Compound  Symmetry  Method  Remark  Energy of mixing from Ga2SSe2 and Al2SSe2 in the I41md structure [meV/atom]
AlGaSSe2  Cc  hybrid DFT (HSE06)  doubtful: it includes the strain energy of another functional's geometry  2.145